Computed values

Q: What does HSE06 hybrid DFT give for monoclinic ordered MgSnAs₀.₅P₁.₅ [No. 5]?
A: The total magnetic moment per atom is 0.0 μB/atom.

Task: estimate the HSE06 hybrid DFT result for rhombohedral Fe1 Ge1 Li1 O4 [No. 146] (remark: the magnetic order is undecided).
Answer: total magnetic moment per atom 0.0 μB/atom

Q: What does r2SCAN meta-GGA give for tetragonal Cl4 K2 Mg1 [No. 139]?
A: The total magnetic moment per atom is 0.0 μB/atom.

Task: estimate the HSE06 hybrid DFT result for rhombohedral Bi3 In1 O6 [No. 148].
Answer: total magnetic moment per atom 0.0 μB/atom

Q: What does r2SCAN meta-GGA give for orthorhombic Ca3 Li6 Sn5 [No. 71]?
A: The total magnetic moment per atom is 0.0 μB/atom.

Q: What does r2SCAN meta-GGA give for Ga3TeS3 [I-43m]?
A: The total magnetic moment per atom is 0.0 μB/atom.

Q: What does r2SCAN meta-GGA give for triclinic O32 Ru1 Zr15 [No. 1]?
A: The total magnetic moment per atom is 0.0 μB/atom.

Task: estimate the r2SCAN meta-GGA result for tetragonal N2 Nb1 Ti1 [No. 123].
Answer: total magnetic moment per atom 0.0 μB/atom

Q: What does r2SCAN meta-GGA give for cubic Ca19 In8 N7 [No. 225] (remark: the magnetic order is undecided)?
A: The total magnetic moment per atom is 0.0 μB/atom.

Task: estimate the r2SCAN meta-GGA result for monoclinic silver tellurite [No. 14].
Answer: total magnetic moment per atom 0.0 μB/atom

Task: estimate the r²SCAN+U result for monoclinic Mg1 O8 V3 [No. 14] (remark: the magnetic order is undecided).
Answer: total magnetic moment per atom 0.1 μB/atom

Q: What does r2SCAN meta-GGA give for orthorhombic Hf1 Pt15 Se16 [No. 42]?
A: The total magnetic moment per atom is 0.0 μB/atom.

Task: estimate the r2SCAN meta-GGA result for tetragonal zirconium silicon sulfide [No. 129].
Answer: total magnetic moment per atom 0.0 μB/atom

Q: What does r2SCAN meta-GGA give for tetragonal Bi1 Ga2 Se4 [No. 126]?
A: The total magnetic moment per atom is 0.0 μB/atom.

Q: What does r2SCAN meta-GGA give for tetragonal In2 Ta1 Ti3 [No. 123]?
A: The total magnetic moment per atom is 0.0 μB/atom.

Task: estimate the HSE06+D3 result for trigonal Sb4 Se7 Sn1 [No. 164].
Answer: total magnetic moment per atom 0.0 μB/atom

Q: What does r2SCAN meta-GGA give for monoclinic Ca1 N3 W1 [No. 12]?
A: The total magnetic moment per atom is 0.0 μB/atom.

Task: estimate the r2SCAN meta-GGA result for orthorhombic Ag2 In2 Mg1 S5 [No. 20].
Answer: total magnetic moment per atom 0.0 μB/atom

Task: estimate the r2SCAN meta-GGA result for monoclinic La2 O5 Zr1 [No. 15].
Answer: total magnetic moment per atom 0.0 μB/atom

Task: estimate the HSE06+D3 result for tetragonal Cd2 In1 Li1 Te4 [No. 121].
Answer: total magnetic moment per atom 0.0 μB/atom

Q: What does HSE06+D3 give for NaInTe2 [I4/mcm]?
A: The total magnetic moment per atom is 0.0 μB/atom.

Q: What does r²SCAN+rVV10 give for rhombohedral Au3 Rb3 Sb2 [No. 166]?
A: The total magnetic moment per atom is 0.0 μB/atom.

Task: estimate the r²SCAN+D4 result for rhombohedral S1 Sb2 Te2 [No. 166].
Answer: total magnetic moment per atom 0.0 μB/atom

Q: What does r²SCAN+U give for monoclinic Li2 Mn3 O10 Si3 [No. 15]?
A: The total magnetic moment per atom is 0.0 μB/atom.